Calculated properties

Compound, Space group, System, Functional, Remark, Result
Ni3CeB2, "P6/mmm, no. 191", -, DFT-PBEsol, -, mean density of states in a window of roughly ±0.2 eV centred on EF 1.382 states/eV per atom
Ti2NbHfSi4, Pmmm, -, DFT-r2SCAN, -, mean density of states in a window of roughly ±0.2 eV centred on EF 0.522 states/eV per atom
CuSr, "Pm-3m, no. 221", -, DFT (LDA), -, mean density of states in a window of roughly ±0.2 eV centred on EF 0.824 states/eV per atom; mean carrier speed at the Fermi energy 5.671 10⁵ m/s
Zr5IrGa2, I4/mmm, -, DFT-r2SCAN, -, mean density of states in a window of roughly ±0.2 eV centred on EF 0.664 states/eV per atom; polycrystalline shear modulus in the Voigt-Reuss-Hill approximation 46.41 GPa; VRH Young's modulus 123.9 GPa; C11 192.6 GPa; C12 102.8 GPa; C13 99.43 GPa
IrCuO4, Cmmm, -, r2SCAN-L, -, mean density of states in a window of roughly ±0.2 eV centred on EF 0.529 states/eV per atom; spin polarisation near the Fermi level 29.03 %; highest spin moment of any atom 0.463 Bohr magnetons
Pt2Ir3Mo, "C2/m, no. 12", -, DFT (LDA), -, mean density of states in a window of roughly ±0.2 eV centred on EF 0.877 states/eV per atom
Ru2ScKO6, "P4/mmm, no. 123", at 12 GPa, LDA (VWN), -, mean density of states in a window of roughly ±0.2 eV centred on EF 0.537 states/eV per atom
PdZrSc2, "P4/mmm, no. 123", -1% biaxial strain in the (001) plane, DFT-r2SCAN, "doubtful: the average over energy may be far from the value at the Fermi level itself, and can even change the other way", mean density of states in a window of roughly ±0.2 eV centred on EF 1.071 states/eV per atom